First-principles data

compound, symmetry, theory, computed E_g^SOC [eV]
hexagonal AgAuCe, "P-6m2, #187", r²SCAN, 0.00